Formula, Space group, Case, Method, Remark, Result
magnesium aluminum telluride (MgAl₂Te₄), I-4, p-type carriers, r2SCAN+SOC, -, Seebeck coefficient S at T = 900 K and doping concentration 1e+18 cm⁻³ 707 μV/K; Seebeck coefficient S at T = 900 K and doping concentration 1e+19 cm⁻³ 508 μV/K; Seebeck coefficient S at T = 900 K and doping concentration 1e+20 cm⁻³ 313 μV/K; Seebeck coefficient S at T = 900 K and doping concentration 1e+21 cm⁻³ 137 μV/K
tellurium trioxide, C2/m, n-type carriers, HSE06+SOC, -, Seebeck coefficient S at T = 900 K and doping concentration 1e+18 cm⁻³ -540 μV/K; Seebeck coefficient S at T = 900 K and doping concentration 1e+19 cm⁻³ -343 μV/K; Seebeck coefficient S at T = 900 K and doping concentration 1e+20 cm⁻³ -161 μV/K
copper mercury aluminum selenide (CuHg₂AlSe₄), I-4, n-type carriers, HSE06+SOC, -, Seebeck coefficient S at T = 900 K and doping concentration 1e+18 cm⁻³ -337 μV/K; Seebeck coefficient S at T = 900 K and doping concentration 1e+19 cm⁻³ -165 μV/K
chalcopyrite MgGeSb₂, -, n-type carriers, HSE06+SOC, -, Seebeck coefficient S at T = 900 K and doping concentration 1e+18 cm⁻³ -603 μV/K; Seebeck coefficient S at T = 900 K and doping concentration 1e+19 cm⁻³ -469 μV/K; Seebeck coefficient S at T = 900 K and doping concentration 1e+20 cm⁻³ -280 μV/K; Seebeck coefficient S at T = 900 K and doping concentration 1e+21 cm⁻³ -116 μV/K
fluoro-tremolite Ca₂Mg₅Si₈O₂₂F₂, -, p-type carriers, r2SCAN+SOC, -, Seebeck coefficient S at T = 900 K and doping concentration 1e+18 cm⁻³ 776 μV/K; Seebeck coefficient S at T = 900 K and doping concentration 1e+19 cm⁻³ 578 μV/K; Seebeck coefficient S at T = 900 K and doping concentration 1e+20 cm⁻³ 380 μV/K; Seebeck coefficient S at T = 900 K and doping concentration 1e+21 cm⁻³ 182 μV/K
SrAgTeF, P4/nmm, p-type carriers, HSE06+SOC, -, Seebeck coefficient S at T = 900 K and doping concentration 1e+18 cm⁻³ 635 μV/K; Seebeck coefficient S at T = 900 K and doping concentration 1e+19 cm⁻³ 437 μV/K; Seebeck coefficient S at T = 900 K and doping concentration 1e+20 cm⁻³ 249 μV/K; Seebeck coefficient S at T = 900 K and doping concentration 1e+21 cm⁻³ 112 μV/K
CaHf(PO₄)₂, C2/m, n-type carriers, r2SCAN+SOC, -, Seebeck coefficient S at T = 900 K and doping concentration 1e+18 cm⁻³ -715 μV/K; Seebeck coefficient S at T = 900 K and doping concentration 1e+19 cm⁻³ -517 μV/K; Seebeck coefficient S at T = 900 K and doping concentration 1e+20 cm⁻³ -321 μV/K; Seebeck coefficient S at T = 900 K and doping concentration 1e+21 cm⁻³ -143 μV/K
stillwellite-type BaBAsO₅, -, n-type carriers, r2SCAN+SOC, -, Seebeck coefficient S at T = 900 K and doping concentration 1e+18 cm⁻³ -559 μV/K; Seebeck coefficient S at T = 900 K and doping concentration 1e+19 cm⁻³ -362 μV/K; Seebeck coefficient S at T = 900 K and doping concentration 1e+20 cm⁻³ -177 μV/K
magnesium telluromolybdate, P2₁2₁2, n-type carriers, r2SCAN+SOC, -, Seebeck coefficient S at T = 900 K and doping concentration 1e+18 cm⁻³ -785 μV/K; Seebeck coefficient S at T = 900 K and doping concentration 1e+19 cm⁻³ -586 μV/K; Seebeck coefficient S at T = 900 K and doping concentration 1e+20 cm⁻³ -388 μV/K; Seebeck coefficient S at T = 900 K and doping concentration 1e+21 cm⁻³ -194 μV/K
cotunnite-type thorium disulfide, -, n-type carriers, HSE06+SOC, -, Seebeck coefficient S at T = 900 K and doping concentration 1e+18 cm⁻³ -577 μV/K; Seebeck coefficient S at T = 900 K and doping concentration 1e+19 cm⁻³ -380 μV/K; Seebeck coefficient S at T = 900 K and doping concentration 1e+20 cm⁻³ -190 μV/K; Seebeck coefficient S at T = 900 K and doping concentration 1e+21 cm⁻³ -56 μV/K
lithium neodymium antimonide (Li₃NdSb₂), P-3m1, n-type carriers, DFT-HSE06, -, Seebeck coefficient S at T = 900 K and doping concentration 1e+18 cm⁻³ -14 μV/K; Seebeck coefficient S at T = 900 K and doping concentration 1e+19 cm⁻³ -42 μV/K; Seebeck coefficient S at T = 900 K and doping concentration 1e+20 cm⁻³ -172 μV/K; Seebeck coefficient S at T = 900 K and doping concentration 1e+21 cm⁻³ -99 μV/K
BaAuSeF, Cmme, n-type carriers, HSE06+SOC, -, Seebeck coefficient S at T = 900 K and doping concentration 1e+18 cm⁻³ -615 μV/K; Seebeck coefficient S at T = 900 K and doping concentration 1e+19 cm⁻³ -418 μV/K; Seebeck coefficient S at T = 900 K and doping concentration 1e+20 cm⁻³ -231 μV/K; Seebeck coefficient S at T = 900 K and doping concentration 1e+21 cm⁻³ -85 μV/K
rubidium hexafluorobromate, R-3m, p-type carriers, r2SCAN+SOC, "The holes are so heavy that they may hop rather than move in bands, which the calculation assumes", Seebeck coefficient S at T = 900 K and doping concentration 1e+18 cm⁻³ 838 μV/K; Seebeck coefficient S at T = 900 K and doping concentration 1e+19 cm⁻³ 639 μV/K; Seebeck coefficient S at T = 900 K and doping concentration 1e+20 cm⁻³ 441 μV/K; Seebeck coefficient S at T = 900 K and doping concentration 1e+21 cm⁻³ 240 μV/K
calcite-type GaBO3, R-3c, holes, r2SCAN+SOC, -, Seebeck coefficient S at T = 900 K and doping concentration 1e+18 cm⁻³ 906 μV/K; Seebeck coefficient S at T = 900 K and doping concentration 1e+19 cm⁻³ 707 μV/K; Seebeck coefficient S at T = 900 K and doping concentration 1e+20 cm⁻³ 509 μV/K; Seebeck coefficient S at T = 900 K and doping concentration 1e+21 cm⁻³ 311 μV/K
silver magnesium gallium sulfide (AgMg₂GaS₄), I-42m, n-type carriers, r2SCAN+SOC, -, Seebeck coefficient S at T = 900 K and doping concentration 1e+18 cm⁻³ -460 μV/K; Seebeck coefficient S at T = 900 K and doping concentration 1e+19 cm⁻³ -266 μV/K; Seebeck coefficient S at T = 900 K and doping concentration 1e+20 cm⁻³ -105 μV/K
BBO, R3c, n-type carriers, HSE06+SOC, -, Seebeck coefficient S at T = 900 K and doping concentration 1e+18 cm⁻³ -553 μV/K; Seebeck coefficient S at T = 900 K and doping concentration 1e+19 cm⁻³ -356 μV/K; Seebeck coefficient S at T = 900 K and doping concentration 1e+20 cm⁻³ -171 μV/K
calcium metaniobate, Pbcn, p-type carriers, r2SCAN+SOC, -, Seebeck coefficient S at T = 900 K and doping concentration 1e+18 cm⁻³ 869 μV/K; Seebeck coefficient S at T = 900 K and doping concentration 1e+19 cm⁻³ 670 μV/K; Seebeck coefficient S at T = 900 K and doping concentration 1e+20 cm⁻³ 472 μV/K; Seebeck coefficient S at T = 900 K and doping concentration 1e+21 cm⁻³ 277 μV/K
CdInPS, R3m, electrons, r2SCAN+SOC, -, Seebeck coefficient S at T = 900 K and doping concentration 1e+18 cm⁻³ -370 μV/K; Seebeck coefficient S at T = 900 K and doping concentration 1e+19 cm⁻³ -187 μV/K; Seebeck coefficient S at T = 900 K and doping concentration 1e+20 cm⁻³ -68 μV/K
lithium tantalum oxide (Li₇TaO₆), R3, p-type carriers, HSE06+SOC, -, Seebeck coefficient S at T = 900 K and doping concentration 1e+18 cm⁻³ 825 μV/K; Seebeck coefficient S at T = 900 K and doping concentration 1e+19 cm⁻³ 626 μV/K; Seebeck coefficient S at T = 900 K and doping concentration 1e+20 cm⁻³ 430 μV/K; Seebeck coefficient S at T = 900 K and doping concentration 1e+21 cm⁻³ 244 μV/K
4M-yttrium fluoroselenide, -, n-type carriers, HSE06+SOC, -, Seebeck coefficient S at T = 900 K and doping concentration 1e+18 cm⁻³ -703 μV/K; Seebeck coefficient S at T = 900 K and doping concentration 1e+19 cm⁻³ -505 μV/K; Seebeck coefficient S at T = 900 K and doping concentration 1e+20 cm⁻³ -308 μV/K; Seebeck coefficient S at T = 900 K and doping concentration 1e+21 cm⁻³ -116 μV/K
Zr(H₂PO₄)(PO₄)·2H₂O, P2₁, n-type carriers, r2SCAN+SOC, "The electrons are so heavy that they may hop rather than move in bands, which the calculation assumes", Seebeck coefficient S at T = 900 K and doping concentration 1e+18 cm⁻³ -820 μV/K; Seebeck coefficient S at T = 900 K and doping concentration 1e+19 cm⁻³ -621 μV/K; Seebeck coefficient S at T = 900 K and doping concentration 1e+20 cm⁻³ -423 μV/K; Seebeck coefficient S at T = 900 K and doping concentration 1e+21 cm⁻³ -228 μV/K
Sr₄OF₆, P4₂/nmc, p-type carriers, r2SCAN+SOC, "The holes are so heavy that they may hop rather than move in bands, which the calculation assumes", Seebeck coefficient S at T = 900 K and doping concentration 1e+18 cm⁻³ 888 μV/K; Seebeck coefficient S at T = 900 K and doping concentration 1e+19 cm⁻³ 690 μV/K; Seebeck coefficient S at T = 900 K and doping concentration 1e+20 cm⁻³ 491 μV/K; Seebeck coefficient S at T = 900 K and doping concentration 1e+21 cm⁻³ 290 μV/K
Ti3TeO8, P1, holes, r2SCAN+SOC, "The holes are so heavy that they may hop rather than move in bands, which the calculation assumes", Seebeck coefficient S at T = 900 K and doping concentration 1e+18 cm⁻³ 778 μV/K; Seebeck coefficient S at T = 900 K and doping concentration 1e+19 cm⁻³ 580 μV/K; Seebeck coefficient S at T = 900 K and doping concentration 1e+20 cm⁻³ 380 μV/K; Seebeck coefficient S at T = 900 K and doping concentration 1e+21 cm⁻³ 175 μV/K
TaMnCoAl intermetallic, F-43m, p-type carriers, r2SCAN+SOC, "The undoped crystal's own electrons and holes change the coefficient by 10 μV/K or more up to 10¹⁹ per cm³ at 600 K and up to 10²⁰ at 900 K, and the second set's often at heavier doping and lower temperature too. Those values hang on the gap, and on giving electrons and holes the same relaxation time. HSE06 gives these bands a gap of 1.33 eV", Seebeck coefficient S at T = 900 K and doping concentration 1e+18 cm⁻³ 30 μV/K; Seebeck coefficient S at T = 900 K and doping concentration 1e+19 cm⁻³ 60 μV/K; Seebeck coefficient S at T = 900 K and doping concentration 1e+20 cm⁻³ 246 μV/K; Seebeck coefficient S at T = 900 K and doping concentration 1e+21 cm⁻³ 214 μV/K